First-principles data

Interstitial Ta in diamond cubic silicon (#227) (charge 0, spin 1/2, about C3v symmetry, nucleus: Si with 4 Si at 2.36 Å, 5.93 Å from the atom with the most spin, mean of 3 alike) was studied in DD-PBE0 on HSE06 geometries (remark: sensitive to the k-mesh; the isotropic part lacks core polarization), where its ²⁹Si isotropic hyperfine coupling constant equals -12.5 MHz and its ²⁹Si dipolar hyperfine coupling T (A∥ = a_iso + 2T) equals -0.77 MHz. A Cu atom occupying a Si lattice site in low quartz (silica) (charge +1, spin 2, about C2 symmetry, nucleus: Si with 4 O at 1.60 to 1.65 Å, 3.08 Å from the atom with the most spin, mean of 2 alike) was studied in DD-PBE0 on HSE06 geometries (remark: a lower, rearranged state exists; the isotropic part lacks core polarization), where its ²⁹Si isotropic hyperfine coupling constant equals 4.70 MHz and its ²⁹Si dipolar hyperfine coupling T (A∥ = a_iso + 2T) equals -0.40 MHz. Within DD-PBE0 on HSE06 geometries, an O–vacancy defect pair (O(N)–V(N)) in β-silicon nitride (charge -1, spin 1/2, on the N site with 3 Si at a mean 1.73 Å and the N site with 3 Si at a mean 1.74 Å, about Cs symmetry, nucleus: Si with 3 N at 1.73 to 1.78 Å and 1 Si at 2.33 Å, 2.33 Å from the atom with the most spin, mean of 2 alike) (remark: the isotropic part lacks core polarization) is found to have a ²⁹Si isotropic hyperfine coupling constant of 34.4 MHz and a ²⁹Si dipolar hyperfine coupling T (A∥ = a_iso + 2T) of -2.94 MHz. A vacancy on the Si sublattice in zinc-blende SiGe (an ordered alloy, charge -3, spin 1/2, about C2v symmetry, nucleus: Si with 4 Ge at 2.40 to 2.43 Å, 2.43 Å from the atom with the most spin, mean of 4 alike) was studied in PBEsol on HSE06 geometries (remark: the isotropic part lacks core polarization), where its ²⁹Si isotropic hyperfine coupling constant equals -5.50 MHz and its ²⁹Si dipolar hyperfine coupling T (A∥ = a_iso + 2T) equals -1.46 MHz. B on C's site next to B on C's site in 4H-SiC (P63mc) (4H polytype, charge -1, spin 1/2, on the quasi-cubic site of C and the quasi-cubic site of C, about Cs symmetry, nucleus: Si with 2 C at 1.87 to 1.88 Å and 2 B at 1.96 Å, 1.96 Å from the atom with the most spin) was studied in hybrid DFT (HSE06) (remark: the isotropic part lacks core polarization), where its ²⁹Si isotropic hyperfine coupling constant equals 29.3 MHz and its ²⁹Si dipolar hyperfine coupling T (A∥ = a_iso + 2T) equals -25.6 MHz. A Ge atom occupying a Si lattice site in sinoite (disilicon dinitride oxide) (charge -1, spin 1/2, about C1 symmetry, nucleus: Si with 1 O at 1.61 Å and 3 N at 1.73 to 1.75 Å, 2.99 Å from the atom with the most spin) was studied in DD-PBE0 on HSE06 geometries (remark: this charge is never the stable one; the isotropic part lacks core polarization), where its ²⁹Si isotropic hyperfine coupling constant equals 11.9 MHz and its ²⁹Si dipolar hyperfine coupling T (A∥ = a_iso + 2T) equals -0.95 MHz.